{"formula": "CsBaCO3F", "sg": "P-6m2", "xc": "vdW-DF-cx", "mean electron mass [m_e]": 0.51}
{"formula": "Mg4PAsI2", "sg": "P2/m", "xc": "DFT (r2SCAN)", "remark": "doubtful", "mean electron mass [m_e]": 0.28}
{"formula": "LiHfPdAl", "sg": "F-43m", "xc": "DFT (PBEsol)", "remark": "doubtful: two programs disagree under PBEsol", "mean electron mass [m_e]": 0.99}
{"formula": "SrNb2O6", "sg": "C2/m", "xc": "mBJ", "mean electron mass [m_e]": 1.26}
{"formula": "KNa2RbAg2Bi2", "sg": "Pm", "xc": "DFT (PBEsol)", "mean electron mass [m_e]": 0.15}
{"formula": "ScSiTe3", "sg": "P-31m", "xc": "SCAN+rVV10", "mean electron mass [m_e]": 0.51}
{"formula": "Cd4Zn3S5Te2", "sg": "R3m", "xc": "hybrid DFT (HSE06)", "mean electron mass [m_e]": 0.14}
{"formula": "CaSnTe2", "sg": "P4/mmm", "xc": "DFT (r2SCAN)", "mean electron mass [m_e]": 0.11}
{"formula": "BaPbSe2", "sg": "P4/mmm", "xc": "TASK", "mean electron mass [m_e]": 0.21}
{"formula": "In5P4As", "sg": "R3m", "xc": "AM05", "mean electron mass [m_e]": 0.03}
{"formula": "KRb2InF4", "sg": "Pm", "xc": "DFT (PBEsol)", "remark": "doubtful", "mean electron mass [m_e]": 0.68}
{"formula": "CdScAsS", "sg": "R3m", "xc": "DFT (PBEsol)", "mean electron mass [m_e]": 0.23}
{"formula": "Sn3SeS5", "sg": "R3", "xc": "r2SCAN+D3(BJ)", "mean electron mass [m_e]": 0.42}
{"formula": "MgLi2SiSe4", "sg": "I-42m", "xc": "HISS+SOC", "mean electron mass [m_e]": 0.26}
{"formula": "MgInAlO4", "sg": "R3m", "xc": "DFT (PBEsol)", "mean electron mass [m_e]": 0.30}
{"formula": "Al7P4Sb3", "sg": "R3m", "xc": "rev-vdW-DF2", "remark": "doubtful: the gap is so narrow that the bands may be inverted", "mean electron mass [m_e]": 0.37}
{"formula": "YSc2AlN4", "sg": "Pmmm", "xc": "DFT (r2SCAN)", "mean electron mass [m_e]": 0.30}
{"formula": "Be2CdHgS4", "sg": "I-4", "xc": "DFT (PBEsol)", "mean electron mass [m_e]": 0.24}
{"formula": "RbPbSbBr2Cl4", "sg": "C2", "xc": "revTPSS", "mean electron mass [m_e]": 0.81}
{"formula": "MgCd3S3Se", "sg": "Cm", "xc": "DFT (LDA)", "mean electron mass [m_e]": 0.12}
{"formula": "Sn2CN4", "sg": "Aea2", "xc": "DFT (PBEsol)", "mean electron mass [m_e]": 0.60}
{"formula": "LaIn2SbTe6", "sg": "Pm", "xc": "DFT (r2SCAN)", "mean electron mass [m_e]": 0.29}
{"formula": "Be8SeO7", "sg": "P3m1", "xc": "AM05", "mean electron mass [m_e]": 0.58}
{"formula": "HfAuIn", "sg": "F-43m", "xc": "LAK", "mean electron mass [m_e]": 0.45}